normal spinel Mg2SnO4 (space group Fd-3m) by r²SCAN → density 4.88 g/cm³, energy above competing phases 37 meV/atom, cohesive energy 5.05 eV/atom; vs experiment: density = 4.864 g/cm³ (spinel, X-ray density)
Sc4SbS3 (space group P63/mmc) by r²SCAN → share of the equilibrium shape on {0001} 0.0 %
rhombohedral Al3O3N (space group R-3m) by HSE06 → computed least direct gap 5.89 eV
K3SnTe3 (space group P21/c) by r²SCAN+rVV10 → density 3.71 g/cm³, energy above competing phases -57 meV/atom, cohesive energy 2.95 eV/atom; vs experiment: K3SnTe3 (monoclinic): density = 3.66 g/cm³ (X-ray density)
ilmenite-type MgSnO3 (space group R-3) by r²SCAN → formation energy -2.32 eV/atom
NiSi16N31 (space group R3) by r²SCAN → volume 7.5 Å³/atom
tetragonal AgCuCdSiTe4 (space group I-4), (001) face by r²SCAN+rVV10 (remark: may be polar) → surface energy 0.57 J/m2
rhombohedral Y4GeS3 (space group R-3m), (01-15) face by r²SCAN → surface energy 0.90 J/m2
orthorhombic Bi16Mg7InO48 (space group Fmmm) by r²SCANh → formation energy -1.33 eV/atom
triclinic Ag8Zn3Sc4VF28 (space group P-1) by HSE06 → computed band gap 0.22 eV
tetragonal LiHf4N5 (space group I4/m), (001) face by r²SCAN → surface energy 1.48 J/m2
tetragonal Li2Ag6Al (space group P42/mnm), (100) face by r²SCAN → work function 3.50 eV
rhombohedral InSbTe3 (space group R3m) by HSE06 → computed least direct gap 0.67 eV
orthorhombic CdZn4TeSe4 (space group Imm2) by r²SCAN → electronic permittivity by r2SCAN 6.82
Ti16PtSi31 (space group C2) by r²SCAN → bulk modulus 149 GPa
Ti3GeC2 MAX phase, (10-10) face by the study of adsorption in HSE06+D4 (starting from r²SCAN's structures) → adsorption energy of Cl by HSE06+D4 -1.85 eV
Ni3Si2O5(OH)4 (space group P31m) by r²SCAN → bulk modulus 72 GPa
hexagonal V5Ge3 (space group P63/mcm) by r²SCAN+rVV10 → bulk modulus 129 GPa
SrCaGe (space group Pnma), (001) surface by r²SCAN → surface energy 0.69 J/m2
tetragonal La3SnO2 (space group I4/mmm), (001) face by r²SCAN → work function 2.51 eV
tetragonal ordered HgTe0.75S0.25 (space group I-42m), (001) face by r²SCAN → surface energy 0.13 J/m2
MgBeSn2P4 (space group I-4), (102) surface by r²SCAN → surface energy 0.89 J/m2
triclinic Ag15CuAl16Se8S24 (space group P1), (1-32) face by r²SCAN → surface energy 0.52 J/m2
orthorhombic NbRhGe (space group Pnma), (112) face by r²SCAN → work function 4.62 eV